| compound | space group | method | remark | total magnetic moment per atom [Bohr magnetons per atom] |
|---|---|---|---|---|
| CsBF4 | P4/nbm | r2SCAN0 | - | 0.00 |
| CsTlLu2Se4 | P2/m | HSEsol | - | 0.00 |
| Li2CaSiSe4 | I-4 | r2SCAN+rVV10 | - | 0.00 |
| GdFe2Ge2 | I4/mmm | r2SCAN+rVV10 | - | 2.47 |
| CsBeAuS2 | Cccm | HSEsol | - | 0.00 |
| elpasolite Cs2NaCeCl6 | - | r2SCAN+rVV10 | the magnetic order is undecided | 0.10 |
| NiHPO4·4H2O | P1 | r2SCAN+U+rVV10 | - | 0.00 |
| Ca2VReO6 | P21/c | r2SCAN+U | - | 0.00 |